interstitial O in amorphous In-Ga-Zn oxide (In:Ga:Zn = 1:2:1), charge 0, as a peroxide ion, with O bonded to Ga at 1.93 Å, Zn at 1.99 Å, and O bonded to Ga at 1.84 Å; r2SCAN (remark: a learned potential made the glass); O-O bond length 1.465 Å; highest harmonic wavenumber of the defect's atoms, with the host held 924 cm-1; mean Bader charge of that O -0.71 e